formula; symmetry; system; method; remark; theoretical smallest direct gap [eV]
InSbF6; R-3; on the lattice of InAsF6; HSE06 hybrid DFT; doubtful: two programs disagree under PBEsol; 4.508